DFT results

According to ωB97X-D3(BJ), gaseous In(O)H⁺ (doublet, cation of: hydridooxoindium) has a distance between In and O of 1.934 Å, a distance between In and H of 1.644 Å and an angle between the In–H and In–O bonds of 180 °. At the ωB97X-D3(BJ) level, gaseous In(O)Me⁺ (doublet, cation of: methyloxoindium) shows a distance between In and O of 1.944 Å, a distance between In and C of 2.077 Å and an angle between the In–C and In–O bonds of 180 °. According to B3LYP-D4/C-PCM, transition state 3 of the In(OH)2(H2O)-OIn(OH)2(H2O) + HF2⁻ reaction in water (In–O scission pathway, cluster model of In2O3) (3 further explicit waters, etchant at 1 mol/L, a path on which the metal first binds the new group; at this point: In-O breaks) has an In–O distance to the leaving group of 3.007 Å and a magnitude of the imaginary vibrational frequency of 102 1/cm. According to B3LYP-D4/C-PCM, the intermediate in the aqueous cleavage of the In-O bond of InF2(H2O)-OIn(OH)2(H2O) (a cluster model of In2O3) by HF with H3O⁺ (3 further explicit waters, etchant at 1 mol/L, its parts already together, a path on which the metal first binds the new group; at this point: with the bond whole and a new group other than water on the metal) has an In–O distance to the leaving group of 2.148 Å. At the B3LYP-D4/C-PCM level, the second intermediate in the aqueous cleavage of the In-O bond of [In(OH)3-OSi(OH)3]⁻ (a cluster model of a silicate of In) by H2O2 (keeping its O-O bond) (3 further explicit waters, etchant at 1 mol/L, a path on which the metal first binds the new group; at this point: with the bond whole and a new group other than water on the metal) shows an In–O distance to the leaving group of 2.349 Å. According to ωB97X-D3(BJ), gaseous In(acac)⁻ (doublet, anion of: (acetylacetonato)indium) (remark: the ion is at best metastable) has an In–O distance (center to ligand) of 2.130 Å and an oxygen–indium–oxygen angle of 90 °. According to B3LYP-D4/C-PCM, the second transition state in the aqueous cleavage of the In-O bond of [In(OH)3-OSi(OH)3]⁻ (a cluster model of a silicate of In) by HF (3 further explicit waters, etchant at 1 mol/L, a path on which the metal first binds the new group; at this point: 2 H transfers) has an In–O distance to the leaving group of 2.244 Å and a magnitude of the imaginary vibrational frequency of 234 1/cm. According to B3LYP-D4/C-PCM, the first transition state in the aqueous cleavage of the In-O bond of In(OH)2(H2O)-OIn(OH)2(H2O) (a cluster model of In2O3) by oxalic acid (3 further explicit waters, etchant at 1 mol/L, a path on which the metal first binds the new group; at this point: In-O forms) has an In–O distance to the leaving group of 2.124 Å, a magnitude of the imaginary vibrational frequency of 90 1/cm, an In···O distance for the bond being formed of 2.992 Å and an angle between the incoming and leaving groups at the reaction center of 84 °.